Calculated properties

formula & system & method & remark & adsorption energy E_ads (negative = exothermic) [eV] \\
\hline
SiCl4 on Si(100)-(2×1) with each dimer atom capped by a single H & molecular adsorption, coverage 0.85 nm⁻² & HSE06-D3//r²SCAN+rVV10 & not checked against measurements & -0.46 \\